crystal	space group	case	functional	vacuum work function [eV]	observed
osmium dinitride	Pnnm	(121) slab	r2SCAN	4.87	-
CeRhAs	Pnma	(101) slab	r²SCAN+rVV10	3.85	-
AlB2-type BaGa$_2$	P6/mmm	(0001) slab	PBE	1.53	-
HfRh	Pm-3m	(211) surface	r²SCAN+rVV10	3.91	-
Hf$_2$GaSb$_3$	P-4m2	(111) slab	r2SCAN	4.44	-
B2 ScRh	Pm-3m	(111) slab	r2SCAN	3.64	-
ThNi	Cmcm	(010) slab	r²SCAN+rVV10	2.82	-
ThRuB2	Pnma	(010) surface	PBE	4.10	-
palladium dioxide	Pnnm	(010) slab	r2SCAN	7.18	-
hexagonal pentatitanium trisilicide	-	(10-11) slab	r2SCAN	3.55	Ti5Si3 (P63/mcm): work function 3.71 eV
dimanganese boride	I4/mcm	(101) slab	PBE	4.05	-
La$_4$Lu	I4/m	(121) slab	r²SCAN+rVV10	3.34	-